Simulation summary

SiO₂(101) (α-cristobalite, 4.9 single silanols/nm²), band of the antisymmetric C-H stretch of CH3 bonded to Si (6 modes per cell) at the reacting site before the step O-SiMe3* + ZrCl4 → O-ZrCl3* + SiMe3Cl (earlier: SiMe3(NMe2) binds at O-H and loses NMe2 as HNMe2), 1.6 nm² cell by rev-vdW-DF2 (remark: such values missed their lab check in r2SCAN+rVV10) => intensity-weighted band center in the harmonic approximation 3010 cm-1